Calculations on a C atom (in C4H10Ga; bonded to 3 H and C; one of 2 alike) of reacted GaEt3 (split into C4H10Ga (on O) and C2H5 (on Si)) on dehydrated amorphous SiO₂ with strained, exposed Si sites and 1.4 free OH/nm² (coverage 0.69 per nm²) with r2SCAN on r2SCAN+rVV10 geometries (remark: one small patch, and a learned potential made the glass; the surface is metastable, as it has a lower form; other products may be lower) yield a Bader effective charge of carbon in the ground state of 0.03 e, a Bader charge on core-ionised C, counting the hole's positive charge of -1.11 e, a change in adsorbate Bader electron population from the ground state to the core-hole state (overestimates electron transfer) of 0.09 and a spread of initial-state C 1s binding-energy shifts over like sites (maximum minus minimum) of 0.16 eV.

With r2SCAN on r2SCAN+rVV10 geometries, we obtain for a C atom (bonded to N and 2 C; 2.1 Å above the adsorbate-free surface's top heavy atom) of intact adsorbed benzotriazole on Ru(0001), with a quarter layer of O in hcp hollows (2×2) (coverage 0.99 per nm²) a Bader effective charge of carbon in the ground state of 0.38 e, a Bader charge on core-ionised C, counting the hole's positive charge of -0.81 e and a change in adsorbate Bader electron population from the ground state to the core-hole state (overestimates electron transfer) of 0.82.

With r2SCAN on r2SCAN+rVV10 geometries, we obtain for a C atom (bonded to 3 H and C) of intact adsorbed acetic acid on amorphous HfO2 with 6.7 OH per nm² (coverage 0.84 per nm²) (remark: one small patch, and a learned potential made the glass) a Bader effective charge of carbon in the ground state of 0.07 e, a Bader charge on core-ionised C, counting the hole's positive charge of -1.11 e and a change in adsorbate Bader electron population from the ground state to the core-hole state (overestimates electron transfer) of 0.11.

With r2SCAN on r2SCAN+rVV10 geometries, we obtain for a C atom (bonded to 3 H and Al; one of 2 alike) of intact adsorbed AlMe2Cl on O-covered Mo(110) (0.50 ML, threefold sites, 2×1) (coverage 0.89 per nm²) (remark: at best metastable, as a reacted form is lower) a Bader effective charge of carbon in the ground state of -0.75 e, a Bader charge on core-ionised C, counting the hole's positive charge of -1.39 e and a change in adsorbate Bader electron population from the ground state to the core-hole state (overestimates electron transfer) of 0.24.